Calculated properties

| Crystal | Symmetry | Method | Result |
|---|---|---|---|
| trigonal Al3P2As | P3m1 | GW (G0W0 from LDA) | theoretical E_g (direct) 2.894 eV |
| rhombohedral RbBiSTe | R3m | optPBE-vdW | frequency of the lowest Γ-point optical mode (negative values denote imaginary frequencies) 47.45 cm-1 |